Computed values

Q: What does r2SCAN+rVV10 give for the etch step *Zr + *OH + HF(g) + NH3(g) → *Zr-F + H2O(g) + NH3(g) (HF turning OH into H2O, with NH3 as the proton's relay) on monoclinic ZrO<sub>2</sub>(-111) hydroxylated with 2.3 terminal and 2.3 bridging OH plus 2.3 H<sub>2</sub>O per nm² (1.33 nm² cell)?
A: The final-state length of the newly formed Zr–F bond is 2.00 Å.